Ir₂MoTi₃ (space group No. 164), (101̄2) surface plane
functional: DFT (r2SCAN)
work function Φ: 4.6 eV

Pd₈Np (space group No. 139)
functional: DFT (r2SCAN)
density: 12.52 g/cc
formation energy with respect to competing phases: -24 meV/atom
E_coh: 4.51 eV atom⁻¹
total DOS at the Fermi energy: 0.62 per eV per atom

Au₄Ba₃Sb₄ (space group No. 71)
functional: r2SCAN+rVV10
net spin moment: 0.0 Bohr magnetons per atom

rhombohedral Sb₂Se₃
functional: hybrid DFT (HSE06)
calculated smallest direct gap: 0.32 eV
bandgap calculated with spin–orbit coupling (SOC): 0.19 eV
expt.: Sb2Se3 (orthorhombic, Pnma): band gap = 1.2 eV (0 K, approximate); Sb2Se3 (phase not stated): smallest direct gap = 1.17 eV (polycrystal, stoichiometric)

Zr₂MgO₅ (space group No. 63)
functional: DFT (r2SCAN)
atomic volume: 13 Å3/atom

Al₇Sc₈NiF₄₈ (space group No. 148)
functional: DFT (r2SCAN)
enthalpy of formation: -3.9 eV atom⁻¹

La₅Sb₄S (space group No. 87), (001) surface plane
functional: r2SCAN+rVV10
work function Φ: 3.4 eV

Ga₂Mn (space group No. 2), (110) surface plane
functional: DFT (r2SCAN)
work function Φ: 4.4 eV

AlCuFe (space group No. 129), (110) surface plane
functional: RPBE
oxygen adsorption energy calculated with the RPBE functional: -0.466 eV

Ta₁₆Al₇InO₄₈ (space group No. 69)
functional: DFT (r2SCAN)
enthalpy of formation: -3.0 eV atom⁻¹

GaTaO3 (space group R-3)
functional: hybrid DFT (HSE06)
calculated electronic band gap: 2.1 eV

Ti₇MnSi₈O₂₈ (space group No. 1)
functional: r2SCAN+U
net spin moment: 0.0 Bohr magnetons per atom